First-principles data

According to HSE06, Zr at the Y position (Zr$_{\mathrm{Y}}$) in barium yttrium oxide (space group Pnma, No. 62) (4c lattice site at (0.08, 0.25, 0.89) in reduced coordinates) (remark: further charges may be stable) has a transition level above valence band (+1/0) of 4.82 eV and a transition level below conduction band (+1/0) of 0.03 eV.
At the r2SCAN level, a randomly substituted solid solution of Ba$_2$Mg$_{0.75}$Zn$_{0.25}$TeO$_6$ (space group Fm$\bar{3}$m, No. 225) shows a formation energy of -2.44 eV/atom.
According to r2SCAN, a neutral N vacancy (V$_{\mathrm{N}}$) in As$_3$Ga$_4$N (space group P$\bar{4}$3m, No. 215) (at the N-rich extreme) has a unrelaxed formation energy of 2.41 eV.
At the HSE06 level, Ag on Cd's site next to Cl on Te's site in zinc-blende CdTe (space group F-43m) (remark: shallow levels aren't counted) shows an only stable charge of 0 e.
At the HSE06 level, silver isocyanate(001) (space group P2$_1$/m, No. 11) (O termination above C and N, from the bulk band edges) shows an electron affinity of 3.89 eV.
At the r2SCAN with HSE06 band edges level, an In vacancy (V$_{\mathrm{In}}$) in CaIn$_2$P$_2$ (space group P6$_3$/mmc, No. 194) (at the defect's most favorable μ limit) shows a formation energy with Fermi level in mid gap of 1.27 eV.
According to r2SCAN+rVV10 with HSE06 band edges, an As vacancy (V$_{\mathrm{As}}$) in AsLaSeSr (space group R3m, No. 160) (at the defect's most favorable μ limit) (remark: further charges may be stable) has a formation energy with Fermi level in mid gap of -0.36 eV.
According to HSE06, magnesium silicon phosphide(010) (space group Pna2$_1$, No. 33) (P termination above MgSi, from the bulk band edges) has an electron affinity of 3.28 eV.
At the HSE06 level, InLa$_3$O$_6$(010) (space group Cmc2$_1$, No. 36) (2 O termination above O and In, from the bulk band edges) shows an ionization potential of 6.90 eV.
At the r2SCAN with HSE06 band edges level, Er at the Ca position (Er$_{\mathrm{Ca}}$) in B$_3$Ca$_5$FO$_9$ (space group Cm, No. 8) (Wyck. 4b, frac. coords. 0.11 0.38 0.29) shows a unpaired electrons outside 4f shells (charge +1) of 0.00, a unpaired electrons outside 4f shells (charge 0) of 1 and a unpaired electrons outside 4f shells (charge -1) of 0.00.
According to r2SCAN on a learned potential's paths, diffusion of interstitial S in indium monosulfide (space group Pnnm, No. 58) (path: the easiest) has a migration barrier of 0.95 eV.
According to r2SCAN with HSE06 band edges, an Ag-on-Cd antisite defect (Ag$_{\mathrm{Cd}}$) in Ag$_2$CdS$_4$Si (space group Pmn2$_1$, No. 31) (remark: further charges may be stable) has a unpaired electrons (charge 0) of 1 and a unpaired electrons (charge -1) of 0.00.
According to r2SCAN+U, a randomly substituted solid solution of Rh$_{0.75}$W$_{0.25}$O$_2$ (space group P4$_2$/mnm, No. 136) has a volume of 10.7 Å³/atom.
According to r2SCAN, a neutral O vacancy (V$_{\mathrm{O}}$) in c-hafnia (at the O-rich extreme) (remark: Another defect let the crystal relax to a form that is 6 meV per atom lower, so the crystal is unstable at 0 K, and these numbers are for the undistorted form) has a unrelaxed formation energy of 6.61 eV and a change of net moment of 0.0 μB.
According to r2SCAN+rVV10 with HSE06 band edges, F at the S position (F$_{\mathrm{S}}$) in Ag$_2$HgS$_2$SnTe$_2$ (space group C2, No. 5) (at the defect's most favorable μ limit) (remark: further charges may be stable) has a formation energy with Fermi level in mid gap of 0.96 eV.
According to r2SCAN with HSE06 band edges, Co at the Pd position (Co$_{\mathrm{Pd}}$) in palladium(II) sulfate (space group C2/c, No. 15) (remark: further charges may be stable) has a unpaired electrons (charge 0) of 3.